{"compound": "Sr2AlNbO6", "space_group": "Fm-3m", "system": "+2.4% uniaxial strain along [111]", "method": "DD-RSH-CAM", "computed band gap [eV]": 5.83}
{"compound": "C4H20Cl6Ir2O6", "space_group": "P-1", "system": "+0.8% biaxial strain in the (001) plane", "method": "rVV10", "remark": "doubtful", "electron band mass [mₑ]": 3.44}
{"compound": "stannite Cu2ZnSiTe4", "space_group": "I-42m", "method": "hybrid DFT (HSE06)", "V/N [Å3/atom]": 26.8}
{"compound": "enstatite (MgSiO3)", "system": "shear strain of +3% between the [010] and [001] directions", "method": "DFT (PBEsol)", "strain energy [meV per atom]": 2.245, "τ [GPa]": 2.291}
{"compound": "MgAgAlSe3", "space_group": "Cm", "system": "-3% uniaxial strain along [010]", "method": "GLLB-SC", "computed E_g^dir [eV]": 2.247}
{"compound": "Cu6In2BiSb", "space_group": "P-6m2", "method": "OFR2", "remark": "doubtful: the k-mesh, or the interpolation on it, may be too coarse", "density of states N(E) averaged over approximately E_F ± 0.2 eV [states/eV per atom]": 0.425}
{"compound": "AgCdF3", "space_group": "Pm-3m", "method": "hybrid DFT (HSE06)", "computed band gap [eV]": 2.79}
{"compound": "InSnO3", "space_group": "P-31m", "system": "-1.6% biaxial strain in the (0001) plane", "method": "mTASK", "median optical transition energy [eV]": 8.386}
{"compound": "B2 SrO", "system": "at 20 GPa", "experiment": "SrO (Fm-3m) at ambient pressure: electron mass 0.77 m_e (polaron, Hall mobility)", "method": "hybrid DFT (HSE06)", "electron band mass [mₑ]": 0.45}
{"compound": "IrCoZn6", "space_group": "Pmm2", "method": "r2SCAN+rVV10", "V/N [Å3/atom]": 12.9}
{"compound": "FeNi4Zn3", "space_group": "P4/mmm", "method": "DFT (PBEsol)", "V/N [Å3/atom]": 11.3}
{"compound": "Zr4S2Se5Te", "space_group": "P3m1", "method": "HSE06+D3(BJ)", "remark": "doubtful: it includes the strain energy of another functional's geometry", "formation energy from the elements [eV/atom]": -1.54}